Calculations on a t-Hf₀.₅Zr₀.₅O₂ (001) slab in vacuum (P42/nmc, 6 cation layers) (indexing cell 3.6 × 3.6 × 5.2 Å, alternate-plane Hf/Zr order, substitution per face: 1 NH for O per 26 Å²) with LDA on r2SCAN+rVV10 geometries (remark: not checked against measurements) yield a surface energy γ (mean of both faces, relative to the crystal and free NH3 and H2O at 0 K) of 2.29 J/m^2, an energy with respect to the bulk monoclinic (P21/c) phase and isolated NH₃ and H₂O molecules at 0 K of 695.3 meV per cation, an energy of the uncleaved crystal above the bulk monoclinic phase (space group P21/c) of 84.5 meV per cation and a formation energy per NH replacing one O of the pristine slab, using NH₃ and producing H₂O (negative if favorable) of 0.939 eV.